First-principles data

HSE06 (partly with r²SCAN force constants) + T-matrix run on β-Ga2O3, Be_Ga, tetrahedrally coordinated Ga site, charge state +1 (remark: not checked against measurements; the defect's scattering is probably a little low; a charged defect's resonance can depend on the cell's size) finished: first (lowest) phonon-scattering resonance frequency, from phase shifts, whether sharp or broad = 3.0 THz
r²SCAN + T-matrix run on 3C-SiC (F-43m, cubic), Zr_Si, neutral charge state (remark: not checked against measurements) finished: first (lowest) phonon-scattering resonance frequency, from phase shifts, whether sharp or broad = 4.8 THz
HSE06 (partly with r²SCAN force constants) + T-matrix run on cubic BN, Fe_i, -1 charge state with 1 unpaired e⁻ (remark: not checked against measurements; the defect's scattering is probably a little low; a charged defect's resonance can depend on the cell's size; leaves out scattering by the defect's spin or reorientation; from a small supercell, whose images affect the defect strongly) finished: first (lowest) phonon-scattering resonance frequency, from phase shifts, whether sharp or broad = 3.9 THz
HSE06 (partly with r²SCAN force constants) + T-matrix run on hexagonal InN, B_In, charge state +1, 1 unpaired electron, off-center B (remark: not checked against measurements; the defect's scattering is probably a little low; a charged defect's resonance can depend on the cell's size; leaves out scattering by the defect's spin or reorientation; from a small supercell, whose images affect the defect strongly) finished: first (lowest) phonon-scattering resonance frequency, from phase shifts, whether sharp or broad = 4.5 THz